amorphous SiO2 with an areal OH density of 4.1 groups/nm², reaction O-Si(OMe)3* + H2O → O-Si(OH)(OMe)2* + MeOH (co-reactant's ligand exchange; following O-H* + Si(OMe)4 → O-Si(OMe)3* + MeOH; the grafted Si is bonded to one O of the surface), 1.45 nm² supercell
functional: transition-state theory on ωB97M-V//r²SCAN+rVV10 with a CCSD(T) cluster correction
remark: r2SCAN+rVV10 missed its lab check on barriers; a higher saddle may lie on the way; one patch of a glass that a learned potential made
log₁₀ of the rate of crossing the barrier from the gas, per free site, in s⁻¹, at p = 1 Torr and T = 100 °C: -9.0
log₁₀ of the rate of crossing the barrier from the gas, per free site, in s⁻¹, at p = 1 Torr and T = 200 °C: -6.9
log₁₀ of the rate of crossing the barrier from the gas, per free site, in s⁻¹, at p = 1 Torr and T = 300 °C: -5.6
log₁₀ of the rate of crossing the barrier from the gas, per free site, in s⁻¹, at p = 1 Torr and T = 400 °C: -4.6
common logarithm of the rate constant in s⁻¹ for the adsorbed reactant to cross the barrier at 100 °C: -3.7
common logarithm of the rate constant in s⁻¹ for the adsorbed reactant to cross the barrier at 200 °C: -0.7